Calculated properties

WPd2 in I4/mmm was studied in DFT-r2SCAN, where its net magnetic moment equals 0.0 μB/atom.
Within DFT-HSE06, calcium ferrite-type MgAl$_{2}$O$_{4}$ in Pnma is found to have a calculated band gap of 7.1 eV.
Within r2SCAN+U+rVV10, CuGa$_{2}$(SeO$_{3}$)$_{4}$ in P2$_{1}$/c (remark: the magnetic order is undecided) is found to have a largest atomic moment of 0.73 μB, a magnetisation of 0.00 T and a lead of parallel spins over the best other order of 0.0 meV per magnetic atom.
SrFe$_{3}$(PO$_{4}$)$_{3}$ in Imma was studied in r2SCAN+U, where its largest atomic moment equals 4.03 μB, its magnetisation equals 0.00 T and its lead of parallel spins over the best other order equals -22 meV per magnetic atom.
ErNiAl in P$\bar{6}$2m was studied in DFT-r2SCAN, where its formation energy equals -0.6 eV/atom.
Within RPBE, Zr$_{5}$TaC$_{6}$ in C2/m (slab: large) is found to have an adsorption energy of H by RPBE of -0.25 eV.
Within r2SCAN+rVV10, harmonic, Zn$_{3}$BeTe$_{4}$ in Pmn2$_{1}$ is found to have a lowest optical phonon at Γ (negative if imaginary) by r2SCAN of 45 cm⁻¹, a highest phonon at Γ without the LO shift by r2SCAN of 442 cm⁻¹, a lowest phonon among the waves that double the cell (negative if imaginary) by r2SCAN of 37 cm⁻¹, a most imaginary phonon (negative, or 0 if there is none) by r2SCAN of 0 cm⁻¹, a top of the phonon spectrum by r2SCAN of 454 cm⁻¹ and a mean phonon frequency by r2SCAN of 165 cm⁻¹.
Within DFT-r2SCAN, Y2CrB6 in Pbam is found to have a formation energy of -0.6 eV/atom.
Mg$_{3}$W$_{2}$TeO$_{12}$ in P2/c was studied in DFT-HSE06, where its formation energy equals -2.2 eV/atom.
Within the study of a defect (r2SCAN, against HSE06's band edges), interstitial H in Ca7Bi2TeI6 in P-31m is found to have a defect's formation energy in mid-gap, under the growth that favours it of 1.28 eV.
Within r2SCAN+U+rVV10, Mn$_{2}$ZrF$_{8}$·6H$_{2}$O in C2/c is found to have a density of 2.93 g/cm³ and an energy above competing phases of -7 meV/atom.
Na$_{4}$Cu$_{2}$Te$_{2}$S in Cmcm was studied in DFT-r2SCAN, where its formation energy equals -0.8 eV/atom.
Mn7Ni8Al5 in P4/mmm was studied in DFT-r2SCAN, where its density equals 6.58 g/cm³, its energy above competing phases equals 27 meV/atom, its cohesive energy equals 4.30 eV/atom and its states at Fermi level equals 0.55 per eV per atom.
Within RPBE, a (101)-oriented surface of Pt$_{4}$Zn$_{11}$Al in P$\bar{4}$2m is found to have an adsorption energy of O by RPBE of -0.61 eV, an adsorption energy of C by RPBE of 3.75 eV and an adsorption energy of C less that of O by RPBE of 4.35 eV.
Mg2Sn2AsP3 in C2 was studied in r2SCAN+rVV10, where its energy of the cheapest swap of two unlike atoms equals 0.87 eV.
Within DFT-r2SCAN, AcNbO$_{4}$ in P2/c is found to have a formation energy of -3.4 eV/atom.
Within r2SCAN+U, Sn$_{8}$W$_{8}$O$_{33}$ in P1 is found to have a shear modulus of 41 GPa and a Young's modulus of 104 GPa.
Ni4ErB in P6/mmm, no. 191 was studied in DFT-r2SCAN, where its formation energy equals -0.5 eV/atom.
A (210)-oriented surface of Ni$_{2}$PtGa$_{3}$ in P2$_{1}$2$_{1}$2$_{1}$ (no spin) was studied in DFT-r2SCAN, where its work function equals 4.8 eV.
Within DFT-HSE06, cubic antiperovskite Ni$_{3}$GaN is found to have a volume of 10 Å³/atom.
Within DFT-r2SCAN, a (001)-oriented surface of Ca$_{2}$Ru$_{2}$Al$_{2}$B in I4/mmm is found to have a surface energy of 0.5 J/m2.
AcTaO$_{4}$ in P2$_{1}$/c was studied in DFT-HSE06, where its calculated least direct gap equals 5.22 eV, its calculated band gap with spin-orbit coupling equals 5.06 eV, its density equals 9.12 g/cm³ and its energy above competing phases equals 11 meV/atom.
Within DFT-PBEsol, RbTa7Mo2N10 in P-6m2 is found to have a net magnetic moment of 0.0 μB/atom.
Within DFT-r2SCAN, Hf$_{3}$Ti in P6$_{3}$/mmc is found to have a formation energy of 0.0 eV/atom.
Ni$_{13}$Fe$_{2}$O$_{16}$ in C2/m was studied in DFT-HSE06, where its density equals 6.43 g/cm³ and its energy above competing phases equals 40 meV/atom.
Within DFT-r2SCAN, a (0001)-oriented surface of TbGa$_{3}$ in P6$_{3}$/mmc is found to have a surface energy of 1.2 J/m2.
AlHSiO4 in P2/m was studied in DFT-HSE06, where its calculated band gap equals 7.5 eV.
Within HSEsol, Mg$_{11}$InSe$_{8}$S$_{4}$ in P1 is found to have a formation energy of -1.4 eV/atom.
Within DFT-HSE06, PbPr6O20P4 in P-1, no. 2 is found to have a static dielectric constant of 24.
A (10$\bar{3}$)-oriented surface of ZnTiN$_{2}$ in P2$_{1}$ was studied in r2SCAN+rVV10, where its surface energy equals 1.8 J/m2.
Hf$_{3}$TaWSi$_{3}$N in P$\bar{3}$1m was studied in DFT-r2SCAN, where its mean surface energy of the equilibrium shape equals 2.30 J/m², its share of the equilibrium shape on its main form of face equals 24 %, its flatness of the equilibrium shape equals 1, its elongation of the equilibrium shape equals 1, its sphericity of the equilibrium shape equals 0.96 and its formation energy of a 5 nm particle equals -0.739 eV per atom.
Within DFT-HSE06, BaCN2 in R-3m is found to have a calculated least direct gap of 5.08 eV.